First-principles data

Within ωB97M-V//ωB97X-D3(BJ), the gas-phase ion-pair formation e⁻ + SiF2(NHtBu) → SiF(NHtBu)⁺ + F⁻ + e⁻ (remark: not checked against measurements) is found to have an Eth (thermochemical, 0 K) of 9.77 eV.
the gas-phase dissociative ionization e⁻ + MoO2Cl(OMe) → MoO2(OMe)⁺ + Cl + 2 e⁻ was studied in r2SCAN-D4//ωB97X-D3(BJ) (remark: not checked against measurements), where its Eth (thermochemical, 0 K) equals 12.93 eV.
Within r2SCAN-D4//ωB97X-D3(BJ), dissociative electron attachment to gas-phase WOF4(AsH3) yielding WOF3(AsH3)⁻ + F (remark: not checked against measurements; a ground state's spin is unsure) is found to have an Eth (thermochemical, 0 K) of 4.08 eV.
Within CCSD(T)//ωB97X-D3(BJ), the gas-phase ion-pair formation e⁻ + EtNH2 → NH2CH2CH2⁺ (rearranged) + H⁻ + e⁻ (parent molecule: ethylamine) (remark: not checked against measurements) is found to have an Eth (thermochemical, 0 K) of 8.84 eV.